r2SCAN+U shifted to the HSE06 gap run on magnesium indium vanadium oxide (MgInVO₄) (P4₁22, No. 91) finished: long-wavelength refractive index = 1.99, high-frequency dielectric constant = 3.96, index of refraction n for 589 nm light = 2.06, optical birefringence (λ → ∞) = 0.061, birefringence at 589 nm = 0.072, direct absorption onset at α = 1 μm⁻¹ = 2.87 eV